{"compound": "SiO2(101) (α-cristobalite, 4.9 single silanols/nm²)", "system": "band of the rock of CH3 bonded to Si (mixed with the antisymmetric Si-C stretch of CH3 bonded to Si; the 2nd highest in wavenumber of 3 such; 2 modes per cell) at the reacting site before the step O-SiMe3* + [AlMe2(OiPr)]2 → O-Al2Me3(OiPr)2* + SiMe4 (earlier: SiMe3(NMe2) binds at O-H and loses NMe2 as HNMe2), supercell cross-section 1.6 nm²", "method": "rev-vdW-DF2", "remark": "such values missed their lab check in r2SCAN+rVV10", "intensity-weighted band centre (harmonic) [cm⁻¹]": 748}